| Formula | Case | Method | Remark | E_B(Si 2p3/2) (adsorbate-free surface E_vac = 0, calibrated to one experimental line) [eV] | ΔBE(Si 2p3/2) vs. the substrate peak [eV] |
|---|---|---|---|---|---|
| NH2/NH-terminated β-Si3N4(0001) with 6.0 NH2 nm⁻² and 6.0 NH nm⁻² | Si atom (in I3Si; bonded to 3 I, and to N of the surface) of the adsorbed product of the step N-H* + SiI4 → N-SiI3* + HI, at a coverage of 0.67/nm² | PBEsol ΔSCF on r²SCAN+rVV10 geometries | its lab check passed, but had no case like this; the product may have lower forms | 106.51 | 1.96 |